rhombohedral Al1 H1 K1 Sb1 (R3m), (0001) in-plane biaxial strain of -2% by HSE → theoretical electronic band gap 2.30 eV